Q: What does PBEsol give for CdZnSeTe (R3m) (remark: without LO-TO splitting)?
A: The top optical phonon is 183 cm⁻¹.

Q: What does TASK give for Zn$_2$PBr (#122)?
A: The computed band gap is 3.48 eV.